Within LAK on r2SCAN geometries, an In atom (bonded to 6 O; to 5 O without the defect; 2.83 Å from the defect) at interstitial H (charge -1; as a hydroxyl; nearest metals In at 2.7 Å, In at 2.8 Å, In at 2.8 Å, Ga at 2.8 Å and Ga at 2.9 Å) in InGaZnO4 in a low-density amorphous state at 4.75 g/cm³ (remark: such values missed their lab check, which had only other elements; a learned potential made the glass; it may ionize in a larger cell; metals trap two of the electrons, and in HSE06 such forms are almost never as stable as charge +1; includes a lasting rearrangement of the glass) is found to have a ¹¹⁵In quadrupolar coupling constant C_Q of 271 MHz.